{"compound": "monoclinic HfO2", "space_group": "P21/c", "system": "N on O's site next to Sc on Hf's site, charge +1, spin 1/2, on the O site with 3 Hf at a mean 2.08 Å, about C1 symmetry, nucleus: Hf with 7 O at 2.03 to 2.25 Å, 3.09 Å from the atom with the most spin", "method": "r2SCAN on HSE06 geometries", "net unpaired spin inside the atomic Voronoi polyhedron [electrons]": 0.011}
{"compound": "4H-SiC", "system": "phosphorus-beryllium pair (PC–BeSi), 4H polytype, charge 0, spin 1/2, on the hexagonal site of Si and the quasi-cubic site of C, about C1 symmetry, nucleus: Si with 4 C at 1.86 to 1.90 Å, 4.56 Å from the atom with the most spin", "method": "r2SCAN on HSE06 geometries", "net unpaired spin inside the atomic Voronoi polyhedron [electrons]": 0.013}
{"compound": "ordered Hf0.5Zr0.5O2", "space_group": "Pc", "system": "fluorine-aluminum pair (FO–AlZr), polar orthorhombic phase, Hf and Zr in alternate (001) planes, charge -1, spin 1/2, on the O site with 1 Hf and 2 Zr at a mean 2.11 Å, about C1 symmetry, nucleus: Zr with 6 O at 2.08 to 2.44 Å and 1 F at 2.47 Å, with the most spin", "method": "r2SCAN on HSE06 geometries", "net unpaired spin inside the atomic Voronoi polyhedron [electrons]": 0.413}